Within r²SCAN, a neutral magnesium vacancy defect (Va_{Mg}) in maricite-type VMgAgO4 (Mg-rich) (remark: ends as Ag on Mg's site beside a vacancy of Ag) is found to have a Δμ_tot of 0.0 μB.

Co6La12Sr (Im-3) was studied in r²SCAN, where its average spin moment per Co atom including induced moments equals 0.43 μB.